First-principles data

Task: estimate the the RPA on parting layers (on PBEsol's orbitals, with r2SCAN+D4's spacing and relaxation) result for Bi₂OS₂ (#129).
Answer: RPA exfoliation energy 33.6 meV Å⁻²

Q: What does r²SCAN give for the (011) surface of Y2GaHf3N3 (Cmcm)?
A: The electron work function is 3.2 eV.

Q: What does r²SCAN give for ordered Ni₄Ga₀.₅Al₀.₅ (#38)?
A: The maximum local magnetic moment is 0.54 μB, the saturation magnetisation μ_0M_s is 0.32 T, the magnitude of the spin polarization at the Fermi level is 46 % and the FM stabilisation energy against the most favourable competing order is 8 meV per magnetic atom.

Task: estimate the HSE result for Ca₂₅NiS₂₄ (#71).
Answer: calculated bandgap energy 1.3 eV

Task: estimate the RPA, on RPBE's structures result for the IrCu₂Zn(0001) surface (#160) (sites: 1).
Answer: CO adsorption energy (RPA) -0.69 eV

Q: What does r2SCAN+rVV10 give for SnCl4·3H2O (P21/c)?
A: The density ρ is 2.60 g/cm³, the decomposition energy (negative if stable) is -3 meV/atom and the cohesion energy is 3.40 eV atom⁻¹.

Q: What does r2SCAN+D4 give for TiNbTe₄ (#12)?
A: The exfoliation energy normalised by in-plane area is 18.0 meV Å⁻² and the exfoliation energy excluding the vdW contribution is 5.9 meV Å⁻².

Q: What does r2SCAN, against HSE06's band edges give for the point defect Cs(Ba) in rock-salt barium oxide (#225)?
A: The acceptor transition level of the dopant relative to the valence-band maximum is 0.59 eV and the distance of the deepest charge transition level from the closer band edge is 0.59 eV.

Task: estimate the r²SCAN result for SrLa₂O₃S (#160).
Answer: energy gain upon hole self-trapping 0.16 eV and STH level depth 1.17 eV

Q: What does r²SCAN give for the ZnAlTaO₅(001) surface (#9) (remark: may be polar)?
A: The surface energy per unit area is 1.6 J m-2.

Task: estimate the r²SCAN result for NaPd₃AsP₅ (#9).
Answer: magnetic moment per atom 0.0 Bohr magnetons per atom

Task: estimate the r²SCAN result for V6WRu (I4/mmm).
Answer: E_f -0.2 eV atom⁻¹

Q: What does r2SCAN+rVV10 give for CsLa₂AgTe₄ (#14)?
A: The V/N is 38 Å^3/atom.

Task: estimate the r²SCAN result for the K₂CdH₄(001) surface (#62).
Answer: E_vac − E_VBM 4.4 eV

Q: What does HSE give for ZnAl₂As₂Te (#36)?
A: The calculated bandgap energy is 2.3 eV.

Q: What does RPBE give for the Li₂FeCr₃O₈(001) surface (#12)?
A: The RPBE E_ads(CO₂, molecular) is -0.24 eV.